formula  space group  case  functional  remark  result
GeBiSbSe<sub>4</sub>  I-4m2  -  SevenNet-0 (machine-learned potential)  without LO-TO splitting  highest phonon wavenumber at q = 0 (without LO–TO splitting) 138 cm⁻¹
Zn<sub>3</sub>HgSeSTe<sub>2</sub>  Cm  -  DFT-PBE  -  reciprocal of the direction-averaged inverse hole effective mass 0.108 m0; VRH shear modulus G 20.85 GPa; Hill-averaged Young's modulus 54.51 GPa; Poisson's ratio (Voigt–Reuss–Hill average) 0.307; isotropic aggregate V<sub>P</sub> 3.587 km/s
NiVSbO6  Cc  on the lattice of NiVBiO6  RPBE  -  magnetic moment 0.2 Bohr magnetons per atom
NaSbTe<sub>2</sub>  P4/mmm  -  DFT-PBE  -  K<sub>0</sub> 37 GPa